- Sn5GeSi2 in Cm: GFN1-xTB (tight binding) incompressibility 59 GPa
- Li₆TaNb₂O₆ in P3̄1m, No. 162: SevenNet-0 (machine-learned potential) incompressibility 172 GPa
- In₂AlGaO₆ in Cm, No. 8: MACE-MPA-0 (machine-learned potential) incompressibility 132 GPa
- HfTiGe2 in Amm2: PET-MAD-S 1.6 (machine-learned potential) incompressibility 119 GPa
- MgHfO₃ in C2/m, No. 12: MACE-MPA-0 (machine-learned potential) incompressibility 127 GPa
- Ta₂AsP in P6̄m2, No. 187: PBEsol incompressibility 201 GPa
- SrCaAu₄O₈ in I4̄, No. 82: PBEsol incompressibility 108 GPa
- Mo4S4Se3Te in Pm: GFN1-xTB (tight binding) (remark: doubtful: it relaxed to a cell whose proportions differ from the given one's by over 8%) incompressibility 55 GPa